Computed values

rhombohedral NaSr2CsCl6 (space group R3) by r²SCAN → energy of formation -2.55 eV/atom
trigonal NiAuPb2 (space group P-3m1), -2.4% biaxial strain in the (10-10) plane by PET-MAD-S 1.6 (machine-learned potential) → volume 21.4 Å³/atom
monoclinic Pb2ZnSn3S6 (space group C2/m) by SevenNet-l3i5 (machine-learned potential) → lowest optical phonon at the zone centre (negative if imaginary) -89.47 cm⁻¹
trigonal ZrTiMo (space group P3m1) by PET-OMAD-S (machine-learned potential) (remark: without LO-TO splitting) → top optical phonon 200 cm-1